{"formula": "tetragonal TaGe", "sg": "I41md", "xc": "PET-MAD-S 1.6 (machine-learned potential)", "C44 [GPa]": 132.8, "ν (Hill average)": 0.227}